Pt6Ga8Ge (space group R-3) by r2SCAN+SOC → density of states within about 0.4 eV of the Fermi energy 0.199 states/eV per atom
rock salt niobium(IV) carbide (space group Fm-3m), W at the Nb position (WNb), 1 out of 16 by DFT-LDA → density of states within about 0.4 eV of the Fermi energy 0.377 states/eV per atom